With HISS, we obtain for V_Ga near the interface of Al2O3 with the As-terminated (001) face of In0.5Ga0.5As (depth 5.4 Å into In0.5Ga0.5As from interface 1 (top As-terminated In0.5Ga0.5As(001)/Al2O3 interface), bonded to 4 As) (remark: one site in one model; a metastable level in HSE06; the defect moves or rebonds away from this site; the same calculation in HSE06 missed its lab check) a +3/+2 CTL relative to the In0.5Ga0.5As VBM of 0.30 eV.